Calculations on W₃MoTe₂Se₆ [Pm, #6] with PBE+D3(BJ) yield a Te–neighbour distance averaged over the 3 closest atoms of 2.801 Å and a Se–neighbour distance averaged over the 3 closest atoms of 2.561 Å.
Calculations on Ga₄TeS₃Se₂ [P1, #1] with PBEsol yield a Te–neighbour distance averaged over the 3 closest atoms of 2.611 Å.
With r2SCAN+D3(BJ), we obtain for Hf₂ZrSTe₅ [Cm, #8] a Te–neighbour distance averaged over the 3 closest atoms of 2.886 Å.
With PBEsol, we obtain for Au₂P₃TeI₂ [Pm, #6] a Te–neighbour distance averaged over the 3 closest atoms of 2.616 Å and a P–neighbour distance averaged over the 3 closest atoms of 2.371 Å.